Zn₂MgS₂Se (space group P3m1), biaxially strained by +3% in the (0001) plane; HSE06@PBE; calculated smallest valence-to-conduction band gap at the same k-point: 2.506 eV
orthorhombic perovskite barium zirconium sulfide; PET-OMAD-S (machine-learned potential); K0: 52 GPa